First-principles data

transition-state theory on rev-vdW-DF2//r2SCAN+rVV10 run on Mo(110) (clean surface), reaction Mo(CO)6 → Mo(CO)5* + CO* at a full inhibitor layer of (dimethylamino)trimethylsilane (bound by SiMe3(NMe2) → SiC5H14N* + ½ H2; 2.0 per nm²), less one molecule per cell,, 1.54 nm² supercell, gas pressure 10 Pa (remark: not checked against measurements; from a constrained structure, not a true saddle; with estimated vibrations) finished: log10 of the reverse rate constant in s⁻¹ (250 °C) = 10.8, log10 of the forward rate per site in s⁻¹, ignoring the reverse reaction (250 °C) = 4.2
r2SCAN molecular dynamics run on bare Pt(111), one impact of a neutral 14.3 eV Xe atom, incident at 45° from the normal, on a line that passes 1.08 Å from Pt at the top and 1.87 Å from Pt at the top, slab at 0 K, at the moment of the greatest force on the projectile (remark: one trajectory, not a mean) finished: force on the projectile = 20.8 eV/Å, distance from the projectile to the nearest Pt atom = 2.02 Å, depth of the projectile (below the host's highest atom, negative above it) = -1.56 Å, kinetic energy of the projectile = 5.96 eV
LDA on r2SCAN+rVV10 geometries run on unsupported 8-cation-layer HfO2 (110) slab cleaved from the monoclinic P21/c phase, each face with 3 extra O in peroxide form per 38 Å² surface cell (remark: not checked against measurements) finished: surface energy (mean of both faces, relative to the crystal and free O2 at 0 K) = 1.84 J/m², energy relative to the bulk monoclinic (P21/c) phase and free O2 at 0 K = 545.2 meV per cation, energy change from the bare film (per O added as a peroxide, taking up O2, negative if favorable) = 0.099 eV, magnitude of the difference between its faces' vacuum levels = 0.01 eV
B2GP-PLYP-D3(BJ)//ωB97X-D3(BJ) run on dissociative attachment process e + WO2I2 → O⁻ + WOI2 in the gas phase (remark: not checked against measurements) finished: thermochemical threshold energy at 0 K = 5.92 eV
r2SCAN+rVV10 + harmonic transition-state theory on rescaled rev-vdW-DF2 geometries and vibrations run on diffusion of subsurface C toward the Si-terminated NbSi2(10-12) surface, initial state: most stable subsurface site down to 2.15 Å, final state: most stable surface site, 1.0 C atoms nm⁻² (remark: not checked against measurements; a host atom moved far off its site) finished: log10 of the rate constant in s⁻¹ (200 °C) = 5.8, log10 of the rate constant in s⁻¹ (300 °C) = 7.1, log10 of the rate constant in s⁻¹ (400 °C) = 8.0
r2SCAN on r2SCAN+rVV10 geometries run on Al2O3(0001) (α phase, hydroxylated, terminal OH: 5.1 nm⁻², bridging OH: 5.1 nm⁻²), surface O atom (bonded to 3 Al; 2.4 Å below the surface's top heavy atom; one of 14 alike) finished: Bader charge of O (ground state) = -1.65 e, Bader charge of O (with the core hole, counting its charge) = -0.92 e
transition-state theory on r2SCAN+rVV10 (no better than guessing on published processes) run on bare TiN(100) versus amorphous Si3N4 with 4.3 NH2 and 4.3 NH per nm², initial uptake of (2,4-dimethylpentadienyl)(ethylcyclopentadienyl)ruthenium after the inhibitor 3-hexyne (100 Pa; a full layer wherever it stays), precursor at 10 Pa (remark: this method missed its lab check on sticking probabilities; first steps on ideal surfaces, not a film's selectivity; one patch of a glass that a learned potential made; the limits are for a further step that takes 1 s or no time; the slab has a lower form; this approach missed its lab check on selectivity; uptake on Si3N4 may be too low; uptake on TiN(100) is rough) finished: lower limit of log10 of the uptake rate on TiN(100) over that on Si3N4 (150 °C) = -45.8, upper limit of log10 of the uptake rate on TiN(100) over that on Si3N4 (150 °C) = -38.1
LDA run on stack of MoS2, MoS2 and WS2 (bottom to top) in AbA CaC BcB stacking, site order bottom to top, uppercase = anion, coherently strained layers (remark: not checked against measurements) finished: valence band maximum relative to the vacuum above = -5.337 eV, conduction band minimum relative to the vacuum above = -4.337 eV
r2SCAN + transition-state theory run on H interstitial in 5:1:3 (In:Ga:Zn) amorphous In-Ga-Zn oxide, S4 (168-atom structural model) (remark: a learned potential made the glass; not checked against measurements) finished: ratio of the proton's diffusivity to the deuteron's (at 100 °C) = 4.1, ratio of the proton's diffusivity to the deuteron's (at 200 °C) = 2.9, ratio of the proton's diffusivity to the deuteron's (at 300 °C) = 2.3, ratio of the proton's diffusivity to the deuteron's (at 400 °C) = 2.0
rev-vdW-DF2 run on α-cristobalite SiO2(101) surface with 4.9 single silanol groups per nm², band of the rock of CH3 bonded to Si (the higher in wavenumber of 2 such; 2 modes per cell) at the reacting site after the step O-H* + SiMe2(NMe2)2 → O-SiMe2(NMe2)* + HNMe2, lateral cell size 1.6 nm² (remark: not checked against measurements; the product may have lower forms) finished: infrared intensity (per cell, field normal to the surface) = 19 km/mol
r2SCAN run on amorphous ternary oxide containing indium and zinc in a mole ratio of 1 to 3, O atom (bonded to 4 Zn; 3.33 Å from the defect) at an O vacancy (charge 0; the missing O was bonded to 1 In and 3 Zn; nearest metals Zn at 1.4 Å, Zn at 1.8 Å, In at 2.0 Å, Zn at 2.5 Å and Zn at 3.1 Å) (remark: not checked against measurements; a learned potential made the glass; the structure isn't a minimum in HSE06; with the core hole its sign may differ) finished: initial-state O 1s binding-energy shift (relative to its element's mean in the defect-free film) = -0.06 eV, initial-state O 1s binding-energy shift (relative to the same atom without the defect) = -0.20 eV
HSE06-D3//r2SCAN+rVV10 run on HCl adsorbed on AlN(0001), with NH2 on three in four of the top Al atoms and NH3 on the rest, coverage 1.00 per nm², reacted: split into Cl (unbound) and H (on N), 1 Cl-H bond opened (remark: not checked against measurements; the slab has an unscreened polarization field; other products may be lower) finished: reactive adsorption energy from the gas (negative if exothermic) = -1.25 eV
r2SCAN+rVV10 run on pristine TiN(100), reaction HfCp2Me2 → C12H15Hf* + H* (by C-H scission, with the H going to the surface's N; HfCp2Me2 = bis(cyclopentadienyl)dimethylhafnium), lateral cell area: 1.16 nm² finished: Bader charge of the reacting Ti atom at the transition state = 1.86 e, Bader charge of the reacting N atom at the transition state = -1.73 e, Bader charge of the reacting C atom at the transition state = -0.48 e, Bader charge of the reacting H atom at the transition state = 0.32 e
RPBE//rev-vdW-DF2 run on the reaction Al(CH3CH(CH2)CH3)2(CH2CHCH2)* → Al(CH3CH(CH2)CH3)2* + CH2CHCH2* on Al/Ni-terminated NiAl(110) finished: energy of the transition state relative to the gas-phase reactant = 0.40 eV
r2SCAN-D4//ωB97X-D3(BJ) run on gas-phase dissociative ionization e⁻ + SnMeCl3 → SnCl3 + CH3⁺ + 2 e⁻ (remark: not checked against measurements) finished: thermochemical threshold energy at 0 K = 12.75 eV
ωB97M-V/C-PCM//B3LYP-D4 with no outer waters run on H2O/F⁻ ligand exchange in water ([YF5(H2O)]²⁻ → [YF6]³⁻) (remark: the same calculation in ωB97M-V/SMD missed its lab check) finished: log10 of the binding constant at 25 °C = 7.7
r2SCAN+rVV10//rev-vdW-DF2 run on CCHC* dissociation into CHC* and C* on Ir(211) (remark: the same calculation in rev-vdW-DF2 missed its lab check) finished: activation barrier from the adsorbed reactant = 1.31 eV
harmonic transition-state theory on rev-vdW-DF2 run on reaction Ru(tmm)* → Ru* + tmm* on Ru/Si-terminated CsCl-type RuSi(110), tmm: trimethylenemethane (remark: this method missed its lab check on barriers) finished: log10 of the forward rate constant in s⁻¹ (200 °C) = -6.3, log10 of the forward rate constant in s⁻¹ (300 °C) = -3.0, log10 of the forward rate constant in s⁻¹ (400 °C) = -0.7, log10 of the backward rate constant in s⁻¹ (300 °C, per site at unit coverages) = 4.5
a collision-limit estimate on PBE0-D3(BJ) run on the gas-phase reaction BiH2(NHMe) → BiH2 + NHMe (remark: not checked against measurements) finished: log10 of an upper bound on the high-pressure rate constant in s⁻¹ (200 °C) = -1.6, log10 of an upper bound on the high-pressure rate constant in s⁻¹ (300 °C) = 1.8, log10 of an upper bound on the high-pressure rate constant in s⁻¹ (400 °C) = 4.2
DLPNO-CCSD(T)/CBS//B3LYP-D4 plus ωB97M-V/SMD solvation run on Si–N bond cleavage by H2O in the hydrogen-rich nitride or polysilazane cluster model SiH(NH2)2-NHSiH3 in aqueous solution, in neat water with 3 additional explicit waters, associative route (remark: this method missed its lab check; the change with temperature is unreliable; ωB97M-V's Si-N barriers are far below those from measured etch rates) finished: log10 of the Eyring rate per bond in s⁻¹ (80 °C, in pure water) = -0.7, log10 of the Eyring rate per bond in s⁻¹ (160 °C, in pure water) = 0.3
r2SCAN + T-matrix and Boltzmann transport run on 4H-SiC, C-site Ni, 4H, C k site, neutral defect, directionally averaged (remark: this method missed its lab check) finished: threshold defect concentration (lowering the lattice thermal conductivity at 300 K by 10%) = 9.7e+17 cm⁻³, threshold defect concentration (lowering the lattice thermal conductivity at 300 K by 50%) = 2.3e+19 cm⁻³
r2SCAN+rVV10 run on Hf0.5Zr0.5O2 (Pca2₁) doped with Si at 6.25% of the cation sublattice, single-domain (111) epitaxial film at -1% in-plane biaxial strain, single Hf15Zr15Si2O64 SQS, 1 ∥ long axis, 3 ∥ polarization defined relative to the fluorite phase finished: clamped-ion piezoelectric constant e33 = 0.54 C/m², internal-strain part of the piezoelectric constant e33 = -2.72 C/m², clamped-ion elastic constant C33 = 463 GPa
r2SCAN on r2SCAN+rVV10 geometries run on fluorinated wurtzite ZnO(10-10), with 11.9 F per nm², C atom (in CHO2; bonded to H and 2 O) of reacted HCOOH (split into CHO2 (on Zn) and H (on O)), adsorbed at an areal density of 0.75/nm² (remark: the surface is metastable, as it has a lower form; other products may be lower; less sure, as electrons probably drifted into a level that the hole pulls down) finished: Bader charge of C (with the core hole, counting its charge) = 0.52 e, adsorbate's gain of Bader electrons with the core hole (which overstates the charge transfer) = 0.29
B2GP-PLYP-D3(BJ)//ωB97X-D3(BJ) run on gas-phase dissociative ionization e⁻ + Rh(hfac)(C2H4) → Rh(hfac) + C2H4⁺ + 2 e⁻, hfac: hexafluoroacetylacetonato (remark: not checked against measurements; a ground state's spin is unsure) finished: thermochemical threshold energy at 0 K = 12.19 eV